| compound | space group | system | method | remark | result | lab value |
|---|---|---|---|---|---|---|
| Eu3GaO | I4/mcm | - | r²SCAN | - | energy above the convex hull of competing phases -13 meV per atom | - |
| Mo₃ReSi₈ | #154 | - | r²SCAN | - | mean atomic volume 13.2 Å^3/atom | - |
| Sn₇Nb₄O₂₄ | #12 | - | r²SCAN | - | enthalpy of formation -2.23 eV per atom | - |
| CoNbO₄ | #109 | (100)-oriented surface, spin-unpolarized | r²SCAN | - | surface energy γ 1.02 J/m² | - |
| Ca₃MnN₃ | #176 | compare: structure | GGA-PBEsol | - | volume calculated with the PBEsol functional 15.49 Å^3/atom; PBEsol formation energy -0.947 eV per atom; largest magnetic moment on any atom in GGA-PBEsol 1.10 μ_B | - |
| OsBeSi | #107 | (001)-oriented surface | r²SCAN | may be polar | surface energy γ 2.54 J/m² | - |
| MgTaF7 | Imma | - | r2SCAN+rVV10 | - | mean atomic volume 14.9 Å^3/atom | - |
| Ir2ReO6 | P42/mnm | - | r²SCAN | - | bulk modulus B0 290 GPa | - |
| Sc₂Zr₃Ge₅ | #63 | - | r²SCAN | - | average formation energy E_f for a vacancy set 1.78 eV | - |
| Mg₃Zn₁₂AlOF₃₁ | #1 | - | derived from HSE06, and from the study of self-trapping (r2SCAN+rVV10, with the carrier's self-interaction removed) | - | theoretical energy gap minus the level depth of the self-trapped hole polaron 1.65 eV | - |
| Ti₈O₁₅ | #2 | - | r²SCAN | - | enthalpy of formation -3.31 eV per atom | formation enthalpy -7105 kJ/mol, or -3.2017 eV/atom (298 K) |
| TaReBe | #63 | - | r²SCAN | - | shear modulus 112 GPa; Young's modulus 293 GPa | - |
| Rh₁₅(B₆AsO₁₈)(BO₃)₁₀ | #148 | - | B3LYP | - | theoretical E_gap 3.05 eV | - |
| TaFeSn | #216 | - | r²SCAN | - | bulk modulus B0 149 GPa | - |
| La₂NiHfO₆ | #14 | - | r²SCAN | - | theoretical direct band gap 3.24 eV | - |
| Zr₃Os₃SiP₂ | #189 | - | r²SCAN | - | calculated density 11.11 g cm⁻³; energy above the convex hull of competing phases -47 meV per atom; atomization energy per atom 6.92 eV per atom; DOS(EF) 0.43 per eV per atom | - |
| Zr₂W₇Cu₃ | #123 | - | r²SCAN | - | shear modulus 94 GPa; Young's modulus 246 GPa | - |
| Ba2SrIrO6 | C2/m | - | r²SCAN | - | max. atomic moment 1.17 μ_B; μ0M 0.00 T; ferromagnetic stabilization energy relative to the lowest competing magnetic order -39 meV per magnetic atom | - |
| Cd₄ZnTe₂Se₃ | #160 | - | HSE | - | theoretical direct band gap 0.99 eV; theoretical band gap including spin-orbit coupling 0.70 eV | - |
| NiCu₁₁Ge₃Sb | #11 | (001)-oriented surface | r²SCAN | on the NiCuGeSb side of (001), with the saddle 0.05 eV below the gas | dissociative adsorption barrier of gas-phase H₂ (r2SCAN) 0 eV | - |
| SrGa₂P₂ | #166 | - | r2SCAN+rVV10 | - | net magnetization 0.00 μ_B/atom | - |
| Al2Si2O7 | C2/m | - | HSE | - | net magnetization 0.00 μ_B/atom | - |
| Cs₂AlAsS | #55 | - | HSE06+D3 | - | net magnetization 0.00 μ_B/atom | - |
| Cd₃ZnTe₄ | #215 | - | G0W0 from r2SCAN | - | theoretical minimum direct gap minus fundamental gap from G0W0, excluding exciton binding 0.00 eV | - |
| Zr₃₀In₅Bi₁₈O | #162 | - | r²SCAN | - | bulk modulus B0 100 GPa | - |
| Mg6Rh5Au | Cmmm | - | r²SCAN | - | shear modulus 61 GPa; Young's modulus 157 GPa | - |
| Mg2Ga2Al4O11 | C2/m | (100) surface | r²SCAN | - | ionization energy 7.47 eV | - |
| LuWN3 | C2/c | - | HSE | - | theoretical E_gap 3.14 eV | - |
| TaNiBe | #74 | - | r²SCAN | - | net magnetization 0.27 μ_B/atom | - |
| Gd6WO12 | R-3 | (21-31) surface | r²SCAN | - | surface energy γ 0.95 J/m² | - |
| half-Heusler NbCoSb | - | (210)-oriented surface | r²SCAN | - | workfunction 4.13 eV | - |
| CaIn₂TeSe₆ | #12 | - | r2SCAN+rVV10 | - | bulk modulus B0 35 GPa | - |